{"compound": "Zr3TiAs4", "space_group": "P3m1", "system": "neutral Ti vacancy, 32-atom cell, from the pure elements", "method": "hybrid DFT (HSE06)", "remark": "doubtful: it includes the strain energy of another functional's geometry", "formation energy [eV]": 2.43}
{"compound": "magnesium telluride (MgTe)", "space_group": "P4₂/mnm", "system": "neutral tellurium-site vacancy, Mg-rich environment, 32 atoms per supercell", "method": "DFT (LDA)", "remark": "doubtful: it includes the strain energy of another functional's geometry", "formation energy [eV]": 2.10}
{"compound": "Ta3WS6Te2", "space_group": "P1", "system": "neutral S vacancy (site 5 of 6), 24-atom cell, from the pure elements", "method": "HSE06+D3(BJ)", "remark": "doubtful: it includes the strain energy of another functional's geometry", "formation energy [eV]": 4.28}
{"compound": "CuPdRbF₅", "space_group": "Imma", "system": "neutral palladium antisite on the copper site, 32-atom host supercell, chemical potentials taken from the elemental phases", "method": "DFT-PBEsol", "formation energy [eV]": 1.38}
{"compound": "MnRb₃H₅", "space_group": "I4/mcm", "system": "neutral hydrogen-site vacancy (1-fold site), 36-atom host supercell, chemical potentials taken from the elemental phases", "method": "MACE-MPA-0+D3(BJ) (machine-learned potential)", "remark": "not the ground state", "formation energy [eV]": 0.94}
{"compound": "La5Zn2Sn", "space_group": "I4/mcm", "system": "neutral La vacancy (14-fold site), 32-atom cell, from the pure elements", "method": "hybrid DFT (HSE06)", "remark": "doubtful: it includes the strain energy of another functional's geometry", "formation energy [eV]": 1.74}
{"compound": "Al₃GaSc₄N₈", "space_group": "Cm", "system": "neutral interstitial gallium, 32-atom host supercell, chemical potentials taken from the elemental phases", "method": "DFT-PBEsol", "formation energy [eV]": 5.17}
{"compound": "Cu₅Ni₆Ta", "space_group": "P2/m", "system": "neutral copper antisite on the nickel site (next to 7 Cu, 4 Ni and 1 Ta), 24-atom host supercell, chemical potentials taken from the elemental phases", "method": "DFT (r2SCAN)", "formation energy [eV]": 0.11}
{"compound": "Ga₆InP₇", "space_group": "Imm2", "system": "neutral interstitial phosphorus, 28-atom host supercell, chemical potentials taken from the elemental phases", "method": "r2SCAN+D3(BJ)-ATM", "formation energy [eV]": 3.59}
{"compound": "Al₃GaIn₂As₆", "space_group": "P3m1", "system": "neutral arsenic-site vacancy (site 2 of 6), 36-atom host supercell, chemical potentials taken from the elemental phases", "method": "PET-OMat-S+D3(BJ) (machine-learned potential)", "formation energy [eV]": 1.84}
{"compound": "Sn₂Tl₂S₃", "space_group": "C2/c", "system": "neutral sulfur-site vacancy (2-fold site), 28-atom host supercell, chemical potentials taken from the elemental phases", "method": "DFT-PBEsol", "formation energy [eV]": 1.96}
{"compound": "In₅RhYb", "space_group": "P4/mmm", "system": "neutral rhodium-site vacancy, 28-atom host supercell, chemical potentials taken from the elemental phases", "method": "hybrid DFT (HSE06)", "remark": "doubtful: it includes the strain energy of another functional's geometry", "formation energy [eV]": 2.18}
{"compound": "Al₂GdSi₂", "space_group": "P3̄m1", "system": "neutral aluminum-site vacancy, 30-atom host supercell, chemical potentials taken from the elemental phases", "method": "hybrid DFT (HSE06)", "remark": "doubtful: it includes the strain energy of another functional's geometry", "formation energy [eV]": 1.02}
{"compound": "Mo₂W₃Nb₂", "space_group": "R3̄m", "system": "neutral molybdenum antisite on the niobium site, 28-atom host supercell, chemical potentials taken from the elemental phases", "method": "PET-MAD-S 1.6 (machine-learned potential)", "formation energy [eV]": 0.21}
{"compound": "In2Ga3Al2Sb7", "space_group": "Imm2", "system": "neutral Sb vacancy (site 3 of 7), 28-atom cell, from the pure elements", "method": "PET-OMat-S (machine-learned potential)", "formation energy [eV]": 1.94}
{"compound": "SnNiRhLaSb", "space_group": "P4/nmm", "system": "neutral rhodium antisite on the tin site, 30-atom host supercell, chemical potentials taken from the elemental phases", "method": "AM05", "remark": "doubtful: it includes the strain energy of another functional's geometry", "formation energy [eV]": 1.21}